crystal	symmetry	system	theory	calculated E_g [eV]	experimental value
AgLuTeSe	#10	-	HSEsol	1.28	-
87R-SiC	R3m	-0.75% uniaxial strain along [1-100]	r2SCAN+D3(BJ)	2.25	unstrained SiC (hexagonal, P63mc): band gap 2.86 eV (single crystal, 300 K, indirect, optical absorption)
Mn6ZnSn	Pm	at 8 GPa	hybrid DFT (HSE06)	0.00	-
PbAu₃Sr	#129	with the lattice vectors of SrAu₃Ge	hybrid DFT (HSE06)	0.00	-
TiMgCl₆	#143	-	HISS	3.19	-
AlCl3	R-3	-	hybrid DFT (HSE06)	6.78	-
SOCl₂ (sulfurous oxychloride)	#11	-	RS-DDH	6.12	-
Xe (xenon)	#225	-	DFT-LDA	5.84	Xe (solid, Fm-3m): band gap 9.33 eV
ordered GeMgS₁.₅Te₀.₅	#8	-	DFT (PBEsol)	0.75	-
K₂Ca₂SbBi	#99	-	DFT (r2SCAN)	1.72	-
AuAgNa₂S₂	#187	-	DFT (r2SCAN)	0.00	-
Sn₃Si₄Ge₇	#160	R3m-ordered, unlike-pair fraction 43%	AM05	0.00	-
CdGeBr₄	#12	-	DD-PBE0	3.63	-
VLiSe₂	#160	-	DFT (PBEsol)	0.49	-
HfPbNa₂Se₄	#10	-	hybrid DFT (HSE06)	1.01	-
ordered Sn₀.₅Si₃Ge₂.₅C	#160	at a pressure of 1.5 GPa	DFT (PBEsol)	0.00	-
Ni₄LaSb₂	#166	-	PBEsol+DMFT	0.00	-
Al₅Co₄Ti	#123	-	hybrid DFT (HSE06)	0.00	-
LaGaN2	P3121	-	PBEsol+D3	2.63	-
GaBi₃S₃Te₃	#6	(001) plane strained biaxially by -1.2%	hybrid DFT (HSE06)	1.10	-
Cs₂H₂Te	#15	(010) plane strained biaxially by -1%	r2SCAN+rVV10	3.02	-
Zn₂MnPbBaAs₂O₂	#107	-	MS-PBEl	0.00	-
2H-zinc monoselenide	-	+3% strain along [11-20], no Poisson relaxation	hybrid DFT (HSE06)	2.21	unstrained ZnSe (wurtzite, P63mc): band gap 2.79 eV (300 K, direct, light polarized normal to c, photoconductivity)
WHfSi₂C₄	#156	P3m1-ordered, unlike-pair fraction 20%	hybrid DFT (HSE06)	0.00	-